Simulation summary

When the Mo-Ru-Al compound Mo4Ru3Al [P4/mmm] is calculated with SCAN+rVV10, the density of states within about 0.2 eV of the Fermi energy is 0.817 states/eV per atom. We ran HSE06 on InTe [Fm-3m] (+1.2% biaxial strain in the (111) plane) (remark: doubtful: the k-mesh, or the interpolation on it, may be too coarse) and found that its density of states within about 0.2 eV of the Fermi energy is 0.460 states/eV per atom, its Fermi velocity averaged over the Fermi surface is 9.756 10⁵ m/s and its mean in-plane stress σ_∥ (positive = tensile) is 0.599 GPa.